Within PBEsol, Ga replacing Cd in PrNi4Cd [F-43m, No. 216] (substitution level 1/4) is found to have a unit cell dimension a of 6.931 Å, an avg. dopant–NN distance (16 neighbors) of 2.882 Å and a relative change in mean atomic volume of -1.022 %. Ni replacing Ru (site 3 of 3) in Ru5Co2 [R-3m, No. 166] (x_Ni = 5%) was studied in PBEsol, where its unit cell dimension a equals 2.626 Å, its lattice parameter c equals 44.24 Å, its avg. dopant–NN distance (12 neighbors) equals 2.642 Å and its relative change in mean atomic volume equals -0.798 %. Ti substituting for V in a sheet of V2CdBr6 (1 in 10) was studied in r2SCAN, where its unit cell dimension a equals 3.883 Å, its lattice constant b equals 20.29 Å, its thickness d from the bottommost to the topmost atom equals 3.088 Å, its avg. dopant–NN distance (6 neighbors) equals 2.705 Å and its change in the in-plane area per atom equals 0.399 %. Within r2SCAN, Ga substituting for Zn in Pd7Au3Zn2 [Fmmm] (1 in 6) is found to have a unit cell dimension a of 5.705 Å, a lattice constant b of 7.470 Å, a lattice parameter c of 17.28 Å, an avg. dopant–NN distance (12 neighbors) of 2.779 Å and a relative change in mean atomic volume of 0.206 %. Within r2SCAN, Te replacing P in Mg2Sn2PAs3 [C2, No. 5] (substitution level 1/4) is found to have a unit cell dimension a of 13.44 Å, a lattice constant b of 6.100 Å, a lattice parameter c of 6.082 Å, an avg. dopant–NN distance (4 neighbors) of 2.850 Å and a relative change in mean atomic volume of 2.980 %. I substituting for S (next to 3 W) in WMoS2Te2 [P21/m] (1 in 8) was studied in r2SCAN+D3(BJ), where its unit cell dimension a equals 6.109 Å, its lattice constant b equals 3.330 Å, its lattice parameter c equals 14.09 Å, its avg. dopant–NN distance (3 neighbors) equals 2.838 Å and its relative change in mean atomic volume equals 1.728 %. Na2AgCl3 [I4/mmm] was studied in HSE06, where its unit cell dimension a equals 3.979 Å, its lattice parameter c equals 16.87 Å, its calculated density equals 3.235 g cm⁻³, its nearest-neighbor distance averaged over all atoms equals 2.794 Å and its minimum distance between any two atoms equals 2.785 Å. Within r2SCAN, W3MoGe4Si4 [P4mm, No. 99] is found to have a unit cell dimension a of 3.267 Å and a lattice parameter c of 15.99 Å. Ta2Nb2TiC5 [C2/m, No. 12] was studied in r2SCAN, where its unit cell dimension a equals 5.453 Å, its lattice constant b equals 3.147 Å, its lattice parameter c equals 12.96 Å, its calculated density equals 9.889 g cm⁻³, its nearest-neighbor distance averaged over all atoms equals 2.215 Å and its average distance d_avg from Ti to the 6 nearest atoms equals 2.199 Å. Li substituting for Cu (site 1 of 4) in PdAu2Cu4Sn5 [P3m1] (1 in 12) was studied in r2SCAN, where its unit cell dimension a equals 4.164 Å, its lattice parameter c equals 15.53 Å, its avg. dopant–NN distance (8 neighbors) equals 2.729 Å and its relative change in mean atomic volume equals 0.545 %. As substituting for S in BaAl2S2Se2 [Cccm] (1 in 8) was studied in HSE06, where its unit cell dimension a equals 6.115 Å, its lattice constant b equals 11.37 Å, its lattice parameter c equals 11.22 Å, its avg. dopant–NN distance (2 neighbors) equals 2.450 Å and its relative change in mean atomic volume equals 0.816 %. Y4AlSe2 [Cmcm] was studied in r2SCAN, where its unit cell dimension a equals 4.007 Å, its lattice constant b equals 13.37 Å, its lattice parameter c equals 13.81 Å, its calculated density equals 4.850 g cm⁻³, its nearest-neighbor distance averaged over all atoms equals 2.841 Å and its minimum distance between any two atoms equals 2.804 Å. Zn replacing Be in BeAg2SnSe4 [I-42m, No. 121] (substitution level 1/4) was studied in r2SCAN, where its unit cell dimension a equals 5.601 Å, its lattice parameter c equals 12.70 Å, its avg. dopant–NN distance (4 neighbors) equals 2.455 Å and its relative change in mean atomic volume equals 1.761 %. Ba2Ca4Bi3F2 [I4/mmm, No. 139] was studied in r2SCAN, where its unit cell dimension a equals 4.944 Å and its lattice parameter c equals 26.90 Å. Within r2SCAN, Sn replacing Ir in A15 V3Ir (substitution level 1/8) is found to have a unit cell dimension a of 4.778 Å, an avg. dopant–NN distance (12 neighbors) of 2.735 Å and a relative change in mean atomic volume of 1.386 %. Pt replacing Pd (site 4 of 4) in Nb2Pd9In [P4/mmm, No. 123] (substitution level 1/18) was studied in r2SCAN, where its unit cell dimension a equals 3.957 Å, its lattice parameter c equals 11.95 Å, its avg. dopant–NN distance (12 neighbors) equals 2.809 Å and its relative change in mean atomic volume equals 0.146 %. SrGaSi [P-6m2, No. 187] was studied in r2SCAN, where its unit cell dimension a equals 4.176 Å, its lattice parameter c equals 4.745 Å, its calculated density equals 4.297 g cm⁻³, its nearest-neighbor distance averaged over all atoms equals 2.735 Å and its minimum distance between any two atoms equals 2.411 Å. LaIBr [P2_1/m, No. 11] was studied in r2SCAN+D3(BJ), where its unit cell dimension a equals 7.275 Å, its lattice constant b equals 4.211 Å, its lattice parameter c equals 7.256 Å, its calculated density equals 5.165 g cm⁻³, its nearest-neighbor distance averaged over all atoms equals 3.096 Å and its average distance d_avg from La to the 6 nearest atoms equals 3.139 Å. CoCrP2 [P2_1/m, No. 11] was studied in r2SCAN, where its unit cell dimension a equals 5.170 Å, its lattice constant b equals 3.105 Å, its lattice parameter c equals 5.796 Å and its β (conventional cell) equals 90.39 deg. Within r2SCAN, Sn replacing Al in Ga2AlSb3 [P31m, No. 157] (substitution level 1/6) is found to have a unit cell dimension a of 7.564 Å, a lattice parameter c of 7.163 Å, an avg. dopant–NN distance (4 neighbors) of 2.846 Å and a relative change in mean atomic volume of 1.845 %. Within r2SCAN, F substituting for O in La6Sn2NO [Fm-3m] (1 in 4) is found to have a unit cell dimension a of 10.18 Å, an avg. dopant–NN distance (6 neighbors) of 2.642 Å and a relative change in mean atomic volume of 0.406 %. Within r2SCAN, Na replacing Mg in wurtzite magnesium selenide [P6_3mc, No. 186] (substitution level 1/18) is found to have a unit cell dimension a of 4.234 Å, a lattice parameter c of 6.871 Å, an avg. dopant–NN distance (4 neighbors) of 2.799 Å and a relative change in mean atomic volume of 1.390 %. Cd replacing Mg in MgNbGa2 [P4/mmm, No. 123] (substitution level 1/8) was studied in r2SCAN, where its unit cell dimension a equals 4.124 Å, its lattice parameter c equals 3.889 Å, its avg. dopant–NN distance (12 neighbors) equals 2.890 Å and its relative change in mean atomic volume equals 0.487 %. Sc4P3Te [P6_3/mmc, No. 194] was studied in r2SCAN, where its unit cell dimension a equals 3.845 Å and its lattice parameter c equals 25.32 Å. Na replacing K in RbKHgTe [F-43m, No. 216] (substitution level 1/8) was studied in r2SCAN, where its unit cell dimension a equals 8.434 Å, its avg. dopant–NN distance (8 neighbors) equals 3.535 Å and its relative change in mean atomic volume equals -1.194 %. Within r2SCAN, La replacing Ti in C11b Ti2Pd (x_La = 10%) is found to have a unit cell dimension a of 3.188 Å, a lattice parameter c of 10.03 Å, an avg. dopant–NN distance (14 neighbors) of 3.104 Å and a relative change in mean atomic volume of 6.654 %. Cs4Rb2SbBi [P-6m2, No. 187] was studied in r2SCAN, where its unit cell dimension a equals 6.492 Å and its lattice parameter c equals 12.00 Å. Within r2SCAN, Ni substituting for Ag in PtAgCu2 [P4/mmm] (1 in 8) is found to have a unit cell dimension a of 2.791 Å, a lattice parameter c of 7.017 Å, an avg. dopant–NN distance (12 neighbors) of 2.653 Å and a relative change in mean atomic volume of -1.414 %. La substituting for Ca in CaRuO4 [I41/amd] (1 in 6) was studied in r2SCAN, where its unit cell dimension a equals 7.398 Å, its lattice parameter c equals 6.567 Å, its avg. dopant–NN distance (8 neighbors) equals 2.482 Å and its relative change in mean atomic volume equals 1.792 %. Within r2SCAN, Al replacing vanadium in palmierite-type strontium orthovanadate (x_Al = 25%) is found to have a unit cell dimension a of 5.605 Å, a lattice parameter c of 20.20 Å and a relative change in mean atomic volume of 0.246 %. Re substituting for Ga in wurtzite GaP [P63mc] (12.5% Re) was studied in r2SCAN, where its unit cell dimension a equals 3.840 Å, its lattice parameter c equals 6.331 Å, its avg. dopant–NN distance (4 neighbors) equals 2.305 Å and its relative change in mean atomic volume equals -0.122 %. Within r2SCAN, Ba replacing Sr in cubic perovskite cesium strontium fluoride (substitution level 1/8) is found to have a unit cell dimension a of 4.803 Å, an avg. dopant–NN distance (6 neighbors) of 2.484 Å and a relative change in mean atomic volume of 2.477 %.